DFT results

We ran DFT-r2SCAN on ZnCd5Se3TeS2 [Pm, #6] and found that its hole effective mass mh* harmonically averaged over directions is 0.327 m₀.
When the Zr_{Ti} defect in TiMn2Pt [P4/mmm, #123] (1 of 8 replaced) is calculated with DFT-r2SCAN, the unit-cell edge length a is 3.879 Å, the cell length c is 3.980 Å, the average bond length at the dopant site (12 nearest neighbors) is 2.814 Å and the relative change in volume per atom is 1.446 %.